Computed values

Tl2Si4O9 [P63/m] was studied in HSE06, where its calculated band gap equals 4.35 eV.